Calculations on the removal of one surface atom as GeF2(g) on initially clean Ge(100)-p(2×2) with buckled dimers after adsorption of 3.1 HF molecules per nm² (1.28 nm² supercell) with rev-vdW-DF2//r2SCAN+rVV10 (remark: not checked against measurements; an upper bound) yield a minimum removal energy over the sites sampled, any ligands coming from the surface of 2.51 eV.

With r2SCAN+rVV10, we obtain for the removal of one surface atom as ZnCl2(g) on hydroxylated wurtzite ZnO(0001) with 5.6 bridging OH per nm², after adsorbing 5.5 HCl per nm² (1.08 nm² supercell) (remark: not checked against measurements; a rebuilt layer, which a real surface needn't reach; an upper bound; the polar slab has an unscreened field) a minimum removal energy over the sites sampled, any ligands coming from the surface of 3.98 eV.